Computed values

crystal  case  theory  remark  ΔE for removal of neutral SiF to infinity (all atoms frozen) [eV]
(100) silicon substrate, originally bare with buckled dimers in a p(2×2) pattern, that has taken up 3.4 × 10¹⁴ HF/cm²  recoil ejection of SiF from the surface, COM kick to SiF along the outward normal, 3 Si-Si bonds to slab, group's Si at depth 1.51 Å from topmost atom, A_cell = 1.18 nm², T = 0 K  r²SCAN+rVV10 on r²SCAN geometries  the same calculation in r2SCAN missed its lab check on differences between elements' cohesive energies  6.57